{"compound": "FeB-type zirconium monogermanide", "method": "r2SCAN", "αV/3 at room temperature [×10⁻⁶ K⁻¹]": 9.3, "linear thermal expansivity α averaged over the range 300–1000 K [×10⁻⁶ K⁻¹]": 9.9, "mean linear CTE at room temperature (full QHA) [×10⁻⁶ K⁻¹]": 9.8, "electronic contribution to the thermal expansion coefficient [×10⁻⁶ K⁻¹]": 0.1, "thermodynamic Gruneisen parameter (300 K)": 1.74, "(∂P/∂T)_V at room temperature [MPa/K]": 3.6}
{"compound": "Nb2O4Sr", "space_group": "Pbcm", "system": "electrons", "method": "HSE06 + spin-orbit coupling", "Seebeck coefficient at 900 K and a carrier concentration of 1e+18 cm⁻³ [uV/K]": -728, "Seebeck coefficient at 900 K and a carrier concentration of 1e+19 cm⁻³ [uV/K]": -530, "Seebeck coefficient at 900 K and a carrier concentration of 1e+20 cm⁻³ [uV/K]": -331, "Seebeck coefficient at 900 K and a carrier concentration of 1e+21 cm⁻³ [uV/K]": -136}
{"compound": "PdGeSeS2", "space_group": "C2/m", "system": "at 600 K", "method": "r2SCAN+rVV10", "lattice thermal conductivity κL [W m⁻¹ K⁻¹]": 5.6, "isotopically pure lattice thermal conductivity [W m⁻¹ K⁻¹]": 5.7, "lattice thermal conductivity including grain-boundary scattering (100 nm grains) [W m⁻¹ K⁻¹]": 4.2, "lattice thermal diffusivity [mm²/s]": 3.1, "heat capacity at constant volume (Cv) [MJ/(m³ K)]": 1.80, "mode-heat-capacity-weighted average anharmonic linewidth as a percentage of frequency": 1.9}
{"compound": "cubic caesium tin bromide", "space_group": "Pm-3m", "system": "holes", "method": "r2SCAN + spin-orbit coupling", "remark": "The undoped crystal's own electrons and holes change the coefficient by 10 μV/K or more up to 10¹⁸ per cm³ at 600 K and up to 10¹⁸ at 900 K, and the second set's often at heavier doping and lower temperature too. Those values hang on the gap, and on giving electrons and holes the same relaxation time. r2SCAN usually makes a gap too narrow. HSE06 gives these bands a gap of 0.34 eV", "maximum PF/τ at room temperature [×10¹⁰ W/(m K² s)]": 0.62, "maximum PF/τ at 600 K [×10¹⁰ W/(m K² s)]": 2.2, "maximum PF/τ at 900 K [×10¹⁰ W/(m K² s)]": 5.0}
{"compound": "Ge3(PO4)F3", "space_group": "R3", "method": "r2SCAN", "average high-frequency dielectric constant ε∞": 3.02}
{"compound": "AlS7VY3", "space_group": "P63", "system": "evaluated at temperature T = 600 K", "method": "r2SCAN", "cutoff frequency for 50% of the phonon heat transport [cm-1]": 45, "cutoff frequency for 90% of the phonon heat transport [cm-1]": 134}
{"compound": "Ba5SeTe4", "space_group": "Immm", "method": "r2SCAN and r2SCAN+rVV10", "highest longitudinal-optic (LO) polar mode frequency [cm-1]": 150}
{"compound": "glauberite (sodium calcium sulfate)", "method": "r2SCAN", "average frequency weighted by the Na partial VDOS [cm-1]": 166, "average frequency weighted by the Ca partial VDOS [cm-1]": 204, "average frequency weighted by the S partial VDOS [cm-1]": 686, "average frequency weighted by the O partial VDOS [cm-1]": 501}
{"compound": "hemimorphite (Zn4Si2O7(OH)2·H2O)", "method": "r2SCAN", "frequency of the most intense IR-active phonon [cm-1]": 929, "band strength A of the most intense IR absorption [km/mol]": 1512, "infrared intensity sum [km/mol]": 10704, "highest longitudinal-optic (LO) polar mode frequency [cm-1]": 3727}
{"compound": "CoPSe (cobalt phosphoselenide)", "space_group": "Pbca", "method": "r2SCAN", "highest longitudinal-optic (LO) polar mode frequency [cm-1]": 461}
{"compound": "AuIn2Na3", "space_group": "Fd-3m", "method": "r2SCAN", "electron-phonon resistivity at 300 K [μΩ-cm]": 76.0}
{"compound": "Al7N8Y", "space_group": "Cm", "system": "N 1s core level", "method": "HSE06", "binding energy with respect to the top of the valence band [eV]": 393.88}
{"compound": "LaI", "space_group": "P63/mmc", "method": "r2SCAN+rVV10", "average phonon frequency ⟨ω⟩ [cm-1]": 97, "Debye temperature from the mean phonon frequency [K]": 185, "width of the widest forbidden frequency range between phonon bands [cm-1]": 0, "ZPVE [meV atom⁻¹]": 17.9, "cv at 298 K [J/g·K]": 0.184}
{"compound": "Cd2Na14O9", "space_group": "P-3", "method": "HSE06", "electronic dielectric constant": 2.87, "refractive index": 1.69, "refractive index anisotropy (Δn)": 0.004, "optical reflectivity at photon energies below Eg": 0.066, "electronic dipole polarizability [Å³ per formula unit]": 33.7}
{"compound": "HoSe2Tl", "space_group": "R-3m", "method": "r2SCAN and r2SCAN+rVV10", "static dielectric constant": 21.0}
{"compound": "GaSe2", "space_group": "P1", "system": "holes", "method": "HSE06 + spin-orbit coupling", "Seebeck coefficient at 600 K and a carrier concentration of 1e+18 cm⁻³ [uV/K]": 670, "Seebeck coefficient at 600 K and a carrier concentration of 1e+19 cm⁻³ [uV/K]": 472, "Seebeck coefficient at 600 K and a carrier concentration of 1e+20 cm⁻³ [uV/K]": 277, "Seebeck coefficient at 600 K and a carrier concentration of 1e+21 cm⁻³ [uV/K]": 104}